First-principles data

Calculations on Ga–O bond rupture by aqueous H3PO4 attack on gallium silicate modeled as the [Ga(OH)3–OSi(OH)3]⁻ cluster (3 additional explicit H₂O, etchant at 1 mol L⁻¹, path starting with binding of the new group at the metal center) with PBE0-D3(BJ)/SMD//B3LYP-D4 (remark: this method missed its lab check; includes the metal's uptake of water; the metal may hold too few waters; forms with a further bridge, which can be much lower, were left out) yield a G(reactant complex) − G(separated reactants) at 25 °C of -30.8 kJ mol⁻¹, an activation free energy from the separated reactants to the first transition state (Ga–O bond formation) at 25 °C of -3.4 kJ mol⁻¹, a relative free energy ΔG of IM1 at 25 °C (bond still intact, new ligand other than water at the metal centre, separated reactants taken as zero) of -47.3 kJ mol⁻¹, a G(TS2) − G(separated reactants) for H transfer at 25 °C of -14.0 kJ mol⁻¹, a ΔG(separated reactants → Int2) at 25 °C, with the bond still intact and a new ligand other than water on the metal of -16.2 kJ mol⁻¹ and a product-complex free energy at 25 °C, referenced to the free reactants of -36.6 kJ mol⁻¹.
With LAK on r²SCAN geometries, we obtain for a Ga atom (bonded to 4 O; 1.87 Å from the defect) at an O vacancy (charge +2; the missing O was bonded to 2 Ga and 1 Zn; nearest metals Ga at 1.9 Å, Ga at 2.0 Å, Zn at 2.7 Å, Zn at 2.8 Å and Zn at 3.2 Å) in amorphous InGaZnO4 (cooled at 3 K/ps) (remark: such values missed their lab check; a learned potential made the glass) a NQCC C_Q for Ga-71 of 24.7 MHz.
Calculations on the gas-phase dissociative ionization e⁻ + GaF3(C2H4) → GaF3⁺ + C2H4 + 2 e⁻ with ωB97M-V//ωB97X-D3(BJ) (remark: not checked against measurements) yield a thermochemical threshold E_th(0 K) of 14.54 eV.
With transition-state theory on ωB97M-V//r²SCAN+rVV10, we obtain for the reaction O-[C4H12NSi]* + Hf(OtBu)4 → O-Hf(OtBu)3* + [C4H12NSi]OtBu (Hf(OtBu)4 = tetrakis(tert-butoxo)hafnium) at a full inhibitor layer of bis(dimethylamino)dimethylsilane (bound by SiMe2(NMe2)2 + H* → SiC4H12N* + C2H7N; 2.1 per nm²) on amorphous SiO2 film surface with an areal OH density of 4.1/nm² (surface cell area 1.45 nm², p = 10 Pa) (remark: not checked against measurements; crowded by its periodic images; one patch of a glass that a learned potential made; the slab has a lower form; with estimated vibrations) a lg(r_net / s⁻¹) per site, competing pathways excluded, T = 150 °C of -26.1, a lg(r_net / s⁻¹) per site, competing pathways excluded, T = 250 °C of -22.3 and a lg(r_net / s⁻¹) per site, competing pathways excluded, T = 350 °C of -19.7.
With r²SCAN+rVV10//rev-vdW-DF2, we obtain for the reaction Al(C2H5)2(CH3O)* → Al(C2H5)(CH3O)* + C2H5* on Al-terminated Al3Ta(110) (remark: this method puts whole depositions too far uphill) an energy change of the surface reaction, each species adsorbed on its own of 0.28 eV.
With harmonic transition-state theory on rev-vdW-DF2, we obtain for Al(N(CH3)2)2Br* → Al(N(CH3)2)Br* + N(CH3)2* on the Al-terminated Al3Ti(110) surface (remark: this method missed its lab check on barriers) a log10 k_fwd (s⁻¹) at 200 °C of 4.5, a log10 k_fwd (s⁻¹) at 300 °C of 6.0, a log10 k_fwd (s⁻¹) at 400 °C of 7.1, a log10 of the site-normalized backward rate constant in s⁻¹ at unit coverages, 300 °C of 5.3 and a log10 of the probability of reaction per surface impingement from the gas at 300 °C of 0.0.
With optB88-vdW//r²SCAN+rVV10, we obtain for the reaction [C4H9S]* + Hf(NEtMe)4 → NEtMe* + [C4H9S]Hf(NEtMe)3 (Hf(NEtMe)4 = tetrakis(ethylmethylamido)hafnium) at a full inhibitor layer of butanethiol (bound by BuSH + OH* → C4H9S* + H2O; 3.3 per nm²), less one molecule per cell, on amorphous HfO2 film surface with an areal OH density of 6.7/nm² (lateral cell area: 1.19 nm²) (remark: not checked against measurements; an unconfirmed saddle; one patch of a glass that a learned potential made) an apparent barrier (transition state vs. separated reactants) of 0.05 eV and a ΔE‡ (from the adsorbed state) of 1.54 eV.
Calculations on the exchange of a solute Pd atom with a neighboring Ag vacancy in Ag in Fm-3m (2.9 Å hop along (0, 0.5, 0.5) in fractional coordinates) with r²SCAN + a wind-force scattering model (remark: this method missed its lab check) yield an electron-wind coefficient K = Z*_wind ρ for current along the jump (negative for a push along the electron flow) of -100 μΩ-cm.
With PBEsol ΔSCF on r²SCAN+rVV10 geometries, we obtain for a C atom (bonded to 3 H and Si; one of 2 alike) of intact adsorbed SiMe2Cl2 on clean Si(100)-p(2×2) with buckled dimers (at a coverage of 0.85/nm²) (remark: its lab check passed, but had no case like this; at best metastable, as a reacted form is lower) a C 1s binding energy (referenced to the vacuum level of the adsorbate-free surface, calibrated to one measured line) of 289.85 eV.
Calculations on SiMe3(OMe) adsorbed on bare Rh(111) (undissociated, 1.01 molecules/nm²) with r²SCAN+rVV10 yield a shortest adsorbate–surface O–Rh distance of 2.31 Å, a largest Si-O bond length change, adsorbed minus free molecule of 0.045 Å, a largest C-O bond length change, adsorbed minus free molecule of 0.022 Å and a largest C-H bond length change, adsorbed minus free molecule of 0.014 Å.
With ωB97M-V/C-PCM//B3LYP-D4, we obtain for the conversion of NH3 + Zr(OH)3(OZr(OH)3) to Zr(OH)3(NH2) + Zr(OH)4 in water (non-ionized species at 1 mol·L⁻¹ in pure water, solvent not modeled explicitly) (remark: checked against only a few measurements) a G(products) − G(reactants) at 25 °C of 80.0 kJ mol⁻¹.
With HSE06, we obtain for polar Pca2₁ ZrO2 with cation-site fractions of 3.12% Ge and 3.12% Ti (stress-free, Zr30GeTiO64 SQS supercell, one configuration) (remark: not checked against measurements) a bulk modulus (Voigt–Reuss–Hill average) of 180 GPa and a VRH shear modulus of 93 GPa.